With r2SCAN, we obtain for TbRh3B2 in No. 191 an absorption cross section per particle volume (C_abs/V) for a small sphere immersed in water, 400 to 700 nm of 18 μm²/μm³ and an absorption cross section per particle volume (C_abs/V) for a small sphere immersed in water, 700 to 1350 nm of 3.7 μm²/μm³.